r²SCAN+rVV10 shifted to the HSE06 gap gives the rubidium dysprosium chloride Rb₃DyCl₆ (space group #14) a long-wavelength limit of the optical refractive index n_∞ of 1.61, an ε_∞ of 2.60, an index of refraction at 589 nm of 1.63, a long-wavelength refractive-index anisotropy of 0.006, a birefringence at 589 nm of 0.006 and an Abbe number of 45.
r²SCAN shifted to the HSE06 gap gives Li3SrCrN3 (space group R-3) a long-wavelength limit of the optical refractive index n_∞ of 2.58, an ε_∞ of 6.64, an index of refraction at 589 nm of 3.70, a long-wavelength refractive-index anisotropy of 0.294, a birefringence at 589 nm of 2.367 and a direct optical absorption onset E_onset at 1 μm⁻¹ of 1.83 eV.
r²SCAN+rVV10 shifted to the HSE06 gap gives KCdCl₂F (space group #11) a long-wavelength limit of the optical refractive index n_∞ of 1.68, an ε_∞ of 2.82, an index of refraction at 589 nm of 1.70, a long-wavelength refractive-index anisotropy of 0.060, a birefringence at 589 nm of 0.066 and an Abbe number of 43.
r²SCAN+rVV10 shifted to the HSE06 gap predicts that RbAgSe (space group P-6m2) has a long-wavelength limit of the optical refractive index n_∞ of 2.46, an ε_∞ of 6.06, an index of refraction at 589 nm of 2.45, a long-wavelength refractive-index anisotropy of 0.639, a birefringence at 589 nm of 0.518 and a direct optical absorption onset E_onset at 1 μm⁻¹ of 1.14 eV.
r²SCAN+rVV10 shifted to the HSE06 gap predicts that C₁₂H₁₈BBrN₃P (space group #2) has a long-wavelength limit of the optical refractive index n_∞ of 1.75, an ε_∞ of 3.06, an index of refraction at 589 nm of 1.79, a long-wavelength refractive-index anisotropy of 0.339, a birefringence at 589 nm of 0.394 and an Abbe number of 23.
r²SCAN+rVV10 shifted to the HSE06 gap gives Ca3Sb2Te2S4 (space group R-3m) a long-wavelength limit of the optical refractive index n_∞ of 3.21, an ε_∞ of 10.3, an index of refraction at 589 nm of 4.00, a long-wavelength refractive-index anisotropy of 0.183, a birefringence at 589 nm of 0.669 and a direct optical absorption onset E_onset at 1 μm⁻¹ of 1.76 eV.
r²SCAN+U+rVV10 shifted to the HSE06 gap predicts that the potassium cobalt chloride K₃CoCl₅ (space group #140) has a long-wavelength limit of the optical refractive index n_∞ of 1.63, an ε_∞ of 2.67, an index of refraction at 589 nm of 1.66, a long-wavelength refractive-index anisotropy of 0.011, a birefringence at 589 nm of 0.013 and an Abbe number of 44.
r²SCAN+U shifted to the HSE06 gap predicts that the barium chromium fluoride BaCrF₅ (space group #15) has a long-wavelength limit of the optical refractive index n_∞ of 1.47, an ε_∞ of 2.16, an index of refraction at 589 nm of 1.48, a long-wavelength refractive-index anisotropy of 0.032, a birefringence at 589 nm of 0.033 and an Abbe number of 72.
r²SCAN shifted to the HSE06 gap gives BaY₆Si₃B₆O₂₄F₂ (space group #156) a long-wavelength limit of the optical refractive index n_∞ of 1.75, an ε_∞ of 3.05, an index of refraction at 589 nm of 1.76, a long-wavelength refractive-index anisotropy of 0.022, a birefringence at 589 nm of 0.023 and an Abbe number of 71.
r²SCAN shifted to the HSE06 gap gives Os2As3P (space group Pm) a long-wavelength limit of the optical refractive index n_∞ of 3.95, an ε_∞ of 15.6, an index of refraction at 589 nm of 4.57, a long-wavelength refractive-index anisotropy of 0.487, a birefringence at 589 nm of 0.469 and a direct optical absorption onset E_onset at 1 μm⁻¹ of 1.63 eV.
r²SCAN+rVV10 shifted to the HSE06 gap predicts that damaraite (Pb₃O₂(OH)Cl) has a long-wavelength limit of the optical refractive index n_∞ of 2.22, an ε_∞ of 4.93, an index of refraction at 589 nm of 2.32, a long-wavelength refractive-index anisotropy of 0.027, a birefringence at 589 nm of 0.043 and an Abbe number of 16.
r²SCAN shifted to the HSE06 gap gives the potassium actinium hafnium oxide K₂Ac₂Hf₃O₁₀ (space group #139) a long-wavelength limit of the optical refractive index n_∞ of 1.92, an ε_∞ of 3.68, an index of refraction at 589 nm of 1.95, a long-wavelength refractive-index anisotropy of 0.034, a birefringence at 589 nm of 0.035 and an Abbe number of 47.